{"formula": "MeSO3H adsorbed on dried amorphous SiO2, with strained, exposed Si and 1.4 free OH per nm²", "case": "associative (non-dissociative) adsorption at 0.69 nm⁻²", "xc": "rev-vdW-DF2//r2SCAN+rVV10", "remark": "the same calculation in r2SCAN+rVV10 missed its lab check; one small patch, and a learned potential made the glass; the surface is metastable, as it has a lower form; at best metastable, as a reacted form is lower in r2SCAN+rVV10", "E_ads (negative for stable adsorption) [eV]": -1.15}
{"formula": "bare (111)-oriented iridium surface", "case": "C atom (bonded to O and 2 C, and to Ir of the surface; C-O 1.40 Å, C-C 1.44 to 1.52 Å, C-surface Ir 2.12 Å) of intact adsorbed hexafluoroacetylacetone (enol), adsorbed at an areal density of 0.98/nm²", "xc": "PBEsol ΔSCF on r2SCAN+rVV10 geometries", "remark": "its lab check passed, but had no case like this", "C 1s XPS peak position on a Fermi-referenced binding-energy scale calibrated with one measured line [eV]": 286.11}
{"formula": "reaction [Ga(H2O)6]³⁺ + F⁻ ⇌ [GaF(H2O)5]²⁺ + H2O in aqueous solution", "xc": "ωB97M-V/SMD//B3LYP-D4 with no outer waters", "remark": "this method missed its lab check; the method's mean absolute error on like measurements is 8.1 log units", "base-10 logarithm of the binding constant K at 25 °C": 23.6, "standard Gibbs free energy change for the reaction at 25 °C [kJ/mol]": -134.5}
{"formula": "GaN", "sg": "P63mc", "case": "interstitial Ni at the threading mixed (a+c) dislocation, Burgers vector 1/3⟨11-23⟩, line along [0001], glide plane (1-100), lowest core structure found, one defect per 10.4 Å of line", "xc": "r²SCAN", "remark": "this method missed its lab check in Si; the core shifts or is rebuilt, so it depends on the defects' spacing; may not be converged with the cell's size; the clean core glided as it trapped holes", "E_b to the dislocation (E_b > 0 attractive), E_F − E_VBM = 0.5 eV [eV]": 4.24, "E_b to the dislocation (E_b > 0 attractive), E_F − E_VBM = 1.99 eV [eV]": 4.60}
{"formula": "C6H6* → c-[CCHCHCHCHCH]* + H* step on the Mo(110) slab", "xc": "harmonic transition-state theory on r2SCAN+rVV10//rev-vdW-DF2", "remark": "the same calculation in rev-vdW-DF2 missed its lab check on barriers", "200 °C forward rate constant, log10(k/s⁻¹)": 4.8, "300 °C forward rate constant, log10(k/s⁻¹)": 6.3, "400 °C forward rate constant, log10(k/s⁻¹)": 7.4, "log10 of the site-normalized backward rate constant in s⁻¹ at unit coverages, 300 °C": 6.3, "base-10 logarithm of the reactive sticking coefficient at 300 °C": 0.0}
{"formula": "elementary step Al(acac)(N(CH3)2)2* → Al(N(CH3)2)2* + acac* over RhAl(110) with mixed Al/Rh termination", "case": "acac: acetylacetonate", "xc": "harmonic transition-state theory on RPBE//rev-vdW-DF2", "remark": "the saddle has no imaginary mode on a rigid slab; the barrier may be too low, as DFT didn't follow the whole path; a much lower path may exist; the reactant is unbound in this method, so this means little", "200 °C forward rate constant, log10(k/s⁻¹)": 1.2, "300 °C forward rate constant, log10(k/s⁻¹)": 3.6, "400 °C forward rate constant, log10(k/s⁻¹)": 5.3}
{"formula": "PtAl2", "sg": "Fm-3m", "case": "F trapped at a vacancy of Pt, F next to 2 Al, including the vacancy's formation, F taken from HF with release of H2, removed Pt referred to the pure element", "xc": "RPBE on rescaled r2SCAN geometries", "remark": "not checked against measurements", "energy of solution ΔE_sol (ZPE not included) [eV]": 2.67, "heat of solution with the ZPE correction calculated in r2SCAN [eV]": 2.61}
{"formula": "beta-silicon carbide", "case": "Pt_Si, q = +2", "xc": "GGA-PBEsol", "remark": "from a small supercell, whose images affect the defect strongly", "diagonal element of the isotropic on-site force-constant matrix of Pt [eV/Å²]": 19.7}